Computed values

| Compound | Symmetry | Case | Functional | Remark | Result |
|---|---|---|---|---|---|
| Zr2Pd2Au | Cmcm, No. 63 | - | r2SCAN | - | N(E) within ~0.2 eV of EF 0.600 states/eV per atom |
| Mn5Ga6(001) slab | Immm, No. 71 | d_slab = 11.8 Å | HSE12 | - | N(E) within ~0.2 eV of EF 0.268 states/eV per atom; electron spin polarization in an energy window around EF -24.91 %; highest spin magnetic moment among all atomic sites 4.333 μB |
| TiWCr2N2 | P4mm, No. 99 | - | LDA | - | N(E) within ~0.2 eV of EF 0.429 states/eV per atom |
| LaCuNiGe2 | I-4m2 | (100) surface, 4.2 Å film | WC | doubtful | N(E) within ~0.2 eV of EF 0.769 states/eV per atom |
| MnFe2Ge(110) slab | F-43m, No. 216 | d_slab = 7.9 Å | HSE06 | - | N(E) within ~0.2 eV of EF 0.287 states/eV per atom; electron spin polarization in an energy window around EF 7.85 %; highest spin magnetic moment among all atomic sites 3.861 μB |
| SrCaNiZn(11-20) slab | R3m, No. 160 | d_slab = 8.3 Å | AM05 | doubtful | N(E) within ~0.2 eV of EF 0.509 states/eV per atom |
| IrPt2S6 | C2/m | sheet, 1 layer | HSE06+D3(BJ) | - | N(E) within ~0.2 eV of EF 0.423 states/eV per atom |
| BaCuSi(11-20) slab | P-6m2, No. 187 | d_slab = 12.3 Å | AM05 | - | N(E) within ~0.2 eV of EF 0.834 states/eV per atom |
| NbIr3 | P6_3/mmc, No. 194 | - | HSEsol | - | N(E) within ~0.2 eV of EF 0.279 states/eV per atom |
| Sc2Ti2Sn2O | I4/mmm | - | PBEsol | - | N(E) within ~0.2 eV of EF 0.789 states/eV per atom; Hill shear modulus 33.73 GPa; Hill Young's modulus EH 91.64 GPa; single-crystal elastic constant C11 151.7 GPa; single-crystal elastic constant C12 123.6 GPa; single-crystal elastic constant C13 54.41 GPa |
| Ir3CuAl4(110) slab | P4/mmm, No. 123 | d_slab = 8.4 Å | r2SCAN | doubtful | N(E) within ~0.2 eV of EF 0.369 states/eV per atom |
| ScNi2Sb | P6_3/mmc, No. 194 | - | r2SCAN | - | N(E) within ~0.2 eV of EF 0.646 states/eV per atom |